At the r²SCAN level, monoclinic Ti3SnO8 (space group P2) shows a bulk over shear modulus of 2.36, a longitudinal sound speed of 8.19 km/s, a transverse sound speed of 4.26 km/s, a mean sound speed of 4.77 km/s, a Debye temperature of 646 K and a minimum lattice thermal conductivity of 1.9 W/(m K).

At the r²SCAN+rVV10 level, Cs2RbIrCl6 (space group Fm-3m) shows a theoretical least direct gap of 2.46 eV and a theoretical band gap with spin-orbit coupling of 2.23 eV.

At the r²SCAN level, monoclinic ZnMnAl4Se8 (space group C2) shows a net moment of 0.0 μB/atom.

At the r²SCAN+rVV10 shifted to the HSE06 gap level, triclinic C10H11NOS (space group P-1) shows a refractive index at 589 nm (at 24° from b) of 1.61, a refractive index at 589 nm (at 28° from c) of 1.86 and a refractive index at 589 nm (at 35° from a) of 1.94.

According to r²SCAN+rVV10, triclinic C16H20AuN4NaO4S6 (space group P-1) has a bulk over shear modulus of 1.99, a longitudinal sound speed of 3.24 km/s, a transverse sound speed of 1.78 km/s, a mean sound speed of 1.98 km/s, a Debye temperature of 264 K and a minimum lattice thermal conductivity of 0.76 W/(m K).

At the r²SCAN+U level, monoclinic CaCrF5 (space group P2_1/c) shows a magnetisation of 0.36 T.

At the r²SCAN level, triclinic LiC2HO4·H2O (space group P1) shows a nearest neighbours (H–O) of 0.98 Å, a nearest neighbours (C–O) of 1.21 Å and a nearest neighbours (Li–O) of 2.02 Å.

According to r²SCAN, LaGa3 (space group P63/mmc) has an electrons per atom (filled shells, Ga 4p) of 1.9 and a band centre from the Fermi level (filled shells, Ga 4p) of -3.04 eV.

At the r²SCAN+rVV10 level, orthorhombic Pb2BiInS5 (space group Cmc2_1) shows a field gradient Vzz (Bi) of 5.62 ×10²¹ V/m², a field gradient's asymmetry (Bi) of 0.85, a quadrupole coupling size (Bi) of 57.3 MHz, a highest NQR line (Bi) of 8.96 MHz, a field gradient Vzz (In) of 8.70 ×10²¹ V/m² and a field gradient's asymmetry (In) of 0.88.

At the r²SCAN level, orthorhombic Ca3Mg9Zn2 (space group Immm) shows a reflectance (450 nm) of 72 %, a reflectance (550 nm) of 76 %, a reflectance (633 nm) of 79 % and a reflectance (650 nm) of 79 %.

At the r²SCAN+rVV10 level, C10H8Br2CdI2N2 (space group P21/c) shows a theoretical band gap of 2.9 eV.

According to r²SCAN, monoclinic Mg4Ag2Au3 (space group C2/m) has a plasma frequency of 7.49 eV, a rms Fermi velocity of 11.8 ×10⁵ m/s, a resistivity times mean free path of 10.7 ×10⁻¹⁶ Ω m², a lowest plasma frequency of 7.11 eV, a highest plasma frequency of 7.70 eV and a resistivity times mean free path along best axis of 10.2 ×10⁻¹⁶ Ω m².